DFT results

formula, space group, case, theory, remark, result
monoclinic Rb3Cr3Te5S, "Cm, #8", -, DFT-HSE06, -, crystallographic density D_x 5.071 g/cm^3; mean distance to the closest neighbouring atom 2.873 Å; unit cell dimension a 7.061 Å; length of lattice vector b 12.24 Å; cell parameter along the c axis 8.544 Å; lattice parameter β (conventional cell) 106.2 deg
tetragonal Ba3PtO4, "I4/mmm, #139", -, DFT-PBEsol, without LO-TO splitting, highest Γ-point phonon frequency 627 1/cm
orthorhombic InAlO3, "Pmn2_1, #31", -, DFT-HSE06, doubtful, direction-averaged hole mass m_h (harmonic mean) 2.818 m_e
tetragonal CoPtSi4, "P4/mmm, #123", -, HISS+SOC, -, density of states N(E) averaged over approximately E_F ± 0.2 eV 0.195 states/eV per atom
CaGa2O4, Cmcm, -, MACE-MPA-0 (machine-learned potential), -, E_f -2.31 eV/atom
orthorhombic Hg3ZnTe4, "Amm2, #38", external pressure of 2 GPa, DFT-HSE06, -, volume 32.3 Å3/atom
tetragonal LaRuGe3, "I4mm, #107", -, DFT-PBEsol, -, electron-phonon resistivity at 300 K 25.1 μΩ cm
cubic ZrRh2Zn, "Fm-3m, #225", -, DFT-PBEsol, -, λ_ep 0.132; electron MFP at room temperature 21.53 nm